{"compound": "Sc-Ru-Pt compound Sc5Ru4Pt", "space_group": "P4/mmm", "method": "r2SCAN meta-GGA", "theoretical band gap [eV]": 0.00}